DFT results

We ran optB88-vdW on a sheet of CrTaSe4 (+1.6% uniaxial strain along the shortest lattice vector) and found that its electronic density of states near the Fermi level (within about 0.2 eV) is 0.357 states/eV per atom, its spin polarization around the Fermi energy is 10.28 % and its max. atomic spin moment ms is 2.556 μ_B.
We ran PBEsol on rhombohedral Sc2GaAlS6 [No. 146] (-2% uniaxial deformation along [0001]) and found that its strain-induced change in total energy is 2.128 meV per atom and its uniaxial tensile stress (negative in compression) is -1.757 GPa.